DFT results

According to PBEsol, the B step (close-packed, with a triangular microfacet) on the (111) surface of nickel disilicide (fluorite structure, unreconstructed, terrace ending in a whole Si-Ni-Si layer, one layer high, from the vicinal (553) surface with terraces 14.3 Å wide, third lowest-energy edge termination in PBEsol at midway chemical potentials, whose least coordinated atom is Si with 4 neighbours, with 1 more Si atom per period than the crystal and its terraces would have) has a drop in ledge energy per repeat length on geometry optimization of 291 meV, a number of missing neighbors within 2.80 Å per step period, in excess of those of the terraces of 3.33, a unit cell length along the step edge of 3.81 angstrom and a height of the surface step of 3.11 angstrom.